Simulation summary

Calculations on Mo1 S2 Se2 W1 (P-6m2, hexagonal) with PBE+D3(BJ) yield a directionally averaged hole effective mass (harmonic mean) of 0.753 m_e, a G_VRH of 46.17 GPa, a Hill-averaged Young's modulus of 110.6 GPa, a c11 of 218.5 GPa and a c12 of 45.54 GPa.

With GFN1-xTB (tight binding), we obtain for Li1 S6 Ti3 (P-3m1, trigonal) (+3% biaxial strain in the (0001) plane) (remark: doubtful: it relaxed to a cell whose proportions differ from the given one's by over 8%) a cell volume per atom of 17 Å3/atom.

Calculations on Cd4 Hf1 O8 Sn1 (P2/m, monoclinic) with DFT-PBE yield a heat of formation of -1.7 eV atom⁻¹.

Calculations on Ru2NiAl3 (Pmmm) with DFT-PBE yield a DOS within ~0.4 eV of EF of 0.366 states/eV per atom.